HSE06 run on Sr2MgZn in #123 finished: calculated bandgap = 0.0 eV
evGW0@r2SCAN run on SnPbSeTe in #186 finished: calculated bandgap = 1.0 eV